Interstitial Pd in Zn4SeS3 (P-43m) (an ordered alloy) was studied in DD-RSH-CAM, where its nearest-neighbour Pd–S distance, charge state +2 equals 2.63 angstrom, its nearest-neighbour Pd–Zn distance, charge state +1 equals 2.60 angstrom and its nearest-neighbour Pd–S distance, charge state 0 equals 2.45 angstrom.